Simulation summary

Calculations on the surface reaction CO2* → CO* + O* on the Ni-terminated δ-Ni2Si(100) surface (axes b < a < c) with harmonic transition-state theory on RPBE//rev-vdW-DF2 (remark: the reactant is unbound in this method, so this means little) yield a log10 of the forward rate constant in s⁻¹ (200 °C) of 6.9, a log10 of the forward rate constant in s⁻¹ (300 °C) of 8.0 and a log10 of the forward rate constant in s⁻¹ (400 °C) of 8.7.
Calculations on the reaction IrO(CH2CHCHCH2)* → IrO* + CH2CHCHCH2* on Ir(211) with harmonic transition-state theory on RPBE//rev-vdW-DF2 (remark: the barrier may be far too high, as the path may not begin at the reactant's lowest pose) yield a log10 of the forward rate constant in s⁻¹ (200 °C) of 7.9, a log10 of the forward rate constant in s⁻¹ (300 °C) of 8.8, a log10 of the forward rate constant in s⁻¹ (400 °C) of 9.5 and a log10 of the backward rate constant in s⁻¹ (300 °C, per site at unit coverages) of -1.0.
With harmonic transition-state theory on rev-vdW-DF2, we obtain for the reaction AlH2* → AlH* + H* on Al-terminated θ-CuAl2(001) (remark: this method missed its lab check on barriers; the saddle is mainly another motion than the bond's breaking) a log10 of the forward rate constant in s⁻¹ (200 °C) of 8.8, a log10 of the forward rate constant in s⁻¹ (300 °C) of 9.6, a log10 of the forward rate constant in s⁻¹ (400 °C) of 10.1 and a log10 of the backward rate constant in s⁻¹ (300 °C, per site at unit coverages) of 10.6.
Calculations on breakdown of SiH3SiH2 already adsorbed on Co/Si-terminated CoSi2(110) into SiH3* and SiH2* with harmonic transition-state theory on optB88-vdW//rev-vdW-DF2 (remark: the same calculation in rev-vdW-DF2 missed its lab check on barriers; a bond is so stretched that an adsorbate may be little more than its pieces; the barrier may be far too high, as the path may not begin at the reactant's lowest pose; an earlier saddle may be higher) yield a log10 of the forward rate constant in s⁻¹ (200 °C) of 7.2, a log10 of the forward rate constant in s⁻¹ (300 °C) of 8.1 and a log10 of the forward rate constant in s⁻¹ (400 °C) of 8.8.
Calculations on CH3N(CH3)CH2CN(CH)CH3(a) → CH3N(CH2)CH2CN(CH)CH3(a) + H(a) on CoAl(110)-Al/Co with harmonic transition-state theory on r2SCAN+rVV10//rev-vdW-DF2 (remark: the same calculation in rev-vdW-DF2 missed its lab check on barriers; the slab's lower magnetic state isn't used) yield a log10 of the forward rate constant in s⁻¹ (200 °C) of 8.4, a log10 of the forward rate constant in s⁻¹ (300 °C) of 9.2, a log10 of the forward rate constant in s⁻¹ (400 °C) of 9.8 and a log10 of the backward rate constant in s⁻¹ (300 °C, per site at unit coverages) of 3.0.
With harmonic transition-state theory on optB88-vdW//rev-vdW-DF2, we obtain for RhH(PF3) dissociation into RhH and PF3 on the Si-terminated (011) surface of MnP-type RhSi (lattice axes b < a < c) (remark: the same calculation in rev-vdW-DF2 missed its lab check on barriers) a log10 of the forward rate constant in s⁻¹ (200 °C) of -3.1, a log10 of the forward rate constant in s⁻¹ (300 °C) of -0.4, a log10 of the forward rate constant in s⁻¹ (400 °C) of 1.5 and a log10 of the backward rate constant in s⁻¹ (300 °C, per site at unit coverages) of 5.6.
Calculations on CH3CHCHC(a) → CH2CHCHC(a) + H(a) on the Ru(10-11) facet with harmonic transition-state theory on rev-vdW-DF2 (remark: this method missed its lab check on barriers) yield a log10 of the forward rate constant in s⁻¹ (200 °C) of 10.6, a log10 of the forward rate constant in s⁻¹ (300 °C) of 10.9, a log10 of the forward rate constant in s⁻¹ (400 °C) of 11.1 and a log10 of the backward rate constant in s⁻¹ (300 °C, per site at unit coverages) of 5.2.
Calculations on NHN* dissociation to N2* and H* on the Mo/N termination of β-Mo2N(001) with harmonic transition-state theory on rev-vdW-DF2 (remark: this method missed its lab check on barriers) yield a log10 of the forward rate constant in s⁻¹ (200 °C) of 5.0, a log10 of the forward rate constant in s⁻¹ (300 °C) of 6.5, a log10 of the forward rate constant in s⁻¹ (400 °C) of 7.5 and a log10 of the backward rate constant in s⁻¹ (300 °C, per site at unit coverages) of 2.6.
Calculations on the reaction Ti(CH3CH(CH3)O)3(NH3)* → Ti(CH3CH(CH3)OH)(CH3CH(CH3)O)2(NH2)* on N/Ti-terminated TiN(100) with harmonic transition-state theory on optB88-vdW//rev-vdW-DF2 (remark: the same calculation in rev-vdW-DF2 missed its lab check on barriers) yield a log10 of the forward rate constant in s⁻¹ (200 °C) of 4.0, a log10 of the forward rate constant in s⁻¹ (300 °C) of 5.5, a log10 of the forward rate constant in s⁻¹ (400 °C) of 6.6 and a log10 of the backward rate constant in s⁻¹ (300 °C) of 10.3.
With harmonic transition-state theory on optB88-vdW//rev-vdW-DF2, we obtain for the elementary step CH3CH2C(O)CHCHC* + O* → CH3CHC(O)CHCHC* + OH* on Rh(211) (remark: the same calculation in rev-vdW-DF2 missed its lab check on barriers) a log10 of the forward rate constant in s⁻¹ (200 °C, per site at unit coverages) of 3.0, a log10 of the forward rate constant in s⁻¹ (300 °C, per site at unit coverages) of 4.8, a log10 of the forward rate constant in s⁻¹ (400 °C, per site at unit coverages) of 6.1 and a log10 of the backward rate constant in s⁻¹ (300 °C, per site at unit coverages) of 2.2.
With harmonic transition-state theory on RPBE//rev-vdW-DF2, we obtain for N(CH3)3(a) → CH3N(CH2)CH3(a) + H(a) on the Mo(110) facet a log10 of the forward rate constant in s⁻¹ (200 °C) of 6.2, a log10 of the forward rate constant in s⁻¹ (300 °C) of 7.3, a log10 of the forward rate constant in s⁻¹ (400 °C) of 8.1, a log10 of the backward rate constant in s⁻¹ (300 °C, per site at unit coverages) of 2.1 and a log10 of the reaction probability per collision from the gas (300 °C) of -8.8.
With harmonic transition-state theory on r2SCAN+rVV10//rev-vdW-DF2, we obtain for the reaction Al(CH3)2* → Al(CH3)* + CH3* on Al-terminated Al3Ta(110) (remark: the same calculation in rev-vdW-DF2 missed its lab check on barriers; no saddle was found on the path) a log10 of the forward rate constant in s⁻¹ (200 °C) of 10.3, a log10 of the forward rate constant in s⁻¹ (300 °C) of 11.1, a log10 of the forward rate constant in s⁻¹ (400 °C) of 11.7 and a log10 of the backward rate constant in s⁻¹ (300 °C, per site at unit coverages) of 13.1.
Calculations on splitting of chemisorbed CH3CHC into adsorbed CH2CHC and a hydrogen adatom on Si-terminated C54-type TiSi2(111) with harmonic transition-state theory on rev-vdW-DF2 (remark: this method missed its lab check on barriers) yield a log10 of the forward rate constant in s⁻¹ (200 °C) of 1.4, a log10 of the forward rate constant in s⁻¹ (300 °C) of 3.4, a log10 of the forward rate constant in s⁻¹ (400 °C) of 4.9 and a log10 of the backward rate constant in s⁻¹ (300 °C, per site at unit coverages) of 5.8.
Calculations on the reaction Ta(NH)Cl4* → TaCl4* + NH* on N-terminated ε-TaN(10-11) with harmonic transition-state theory on RPBE//rev-vdW-DF2 (remark: a bond is so stretched that an adsorbate may be little more than its pieces; the barrier may be far too high, as the path may not begin at the reactant's lowest pose) yield a log10 of the forward rate constant in s⁻¹ (200 °C) of -0.3, a log10 of the forward rate constant in s⁻¹ (300 °C) of 1.9 and a log10 of the forward rate constant in s⁻¹ (400 °C) of 3.5.
Calculations on HI(a) + Br(a) → HBr(a) + I(a) on W(110) with harmonic transition-state theory on optB88-vdW//rev-vdW-DF2 (remark: the same calculation in rev-vdW-DF2 missed its lab check on barriers) yield a log10 of the forward rate constant in s⁻¹ (200 °C, per site at unit coverages) of 10.6, a log10 of the forward rate constant in s⁻¹ (300 °C, per site at unit coverages) of 10.9, a log10 of the forward rate constant in s⁻¹ (400 °C, per site at unit coverages) of 11.1 and a log10 of the backward rate constant in s⁻¹ (300 °C, per site at unit coverages) of 11.0.
With harmonic transition-state theory on optB88-vdW//rev-vdW-DF2, we obtain for the elementary step SiCl3OH* + * → SiCl2OH* + Cl* on tetragonal WSi2(112) with Si termination (remark: the same calculation in rev-vdW-DF2 missed its lab check on barriers) a log10 of the forward rate constant in s⁻¹ (200 °C) of 5.7, a log10 of the forward rate constant in s⁻¹ (300 °C) of 6.8, a log10 of the forward rate constant in s⁻¹ (400 °C) of 7.6, a log10 of the backward rate constant in s⁻¹ (300 °C, per site at unit coverages) of -3.4 and a log10 of the reaction probability per collision from the gas (300 °C) of -5.0.